Computed values

[PBE] orthorhombic lead titanium tin oxide Pb2TiSnO6 [Pmm2], +1.5% biaxial strain in the (100) plane (remark: doubtful): direction-averaged hole mass m_h (harmonic mean) = 0.677 mₑ
[r2SCAN] tetragonal lanthanum lutetium yttrium oxide LaLuY2O6 [I-42m] (remark: doubtful): direction-averaged hole mass m_h (harmonic mean) = 1.027 mₑ
[PBEsol] rhombohedral scandium yttrium aluminum oxide ScY2AlO6 [R3], on the lattice of ScIn2AlO6: direction-averaged hole mass m_h (harmonic mean) = 1.532 mₑ
[r2SCAN] orthorhombic niobium oxide Nb2O5 [Cmmm], -1% uniaxial strain along [001]: direction-averaged hole mass m_h (harmonic mean) = 1.941 mₑ, energy difference ΔE with respect to the unstrained lattice = 2.796 meV per atom, uniaxial stress (tension positive) = -6.450 GPa
[r2SCAN] cubic Al4SbAs3 [P-43m]: direction-averaged hole mass m_h (harmonic mean) = 0.238 mₑ, VRH shear modulus G = 41.21 GPa, polycrystalline Young's modulus (Hill) = 103.3 GPa, C11 = 107.9 GPa, C12 = 51.01 GPa
[PBEsol] pyrite-type CdSe2: direction-averaged hole mass m_h (harmonic mean) = 0.372 mₑ
[BLYP] TiSi3O8 [P3m1]: direction-averaged hole mass m_h (harmonic mean) = 1.504 mₑ
[PBE] tetragonal InKClBr [P4mm]: direction-averaged hole mass m_h (harmonic mean) = 1.127 mₑ
[LDA] monoclinic Sn7GeO8 [Cm]: direction-averaged hole mass m_h (harmonic mean) = 0.881 mₑ
[PBEsol] orthorhombic Ti2N2O [Cmc2_1] (remark: doubtful): direction-averaged hole mass m_h (harmonic mean) = 1.935 mₑ
[AM05+U] dolomite (MgCaC2O6) (remark: doubtful): direction-averaged hole mass m_h (harmonic mean) = 3.766 mₑ
[LDA] monoclinic Zn3CdSe2Te2 [Pm], at 0.5 GPa (remark: doubtful): direction-averaged hole mass m_h (harmonic mean) = 0.441 mₑ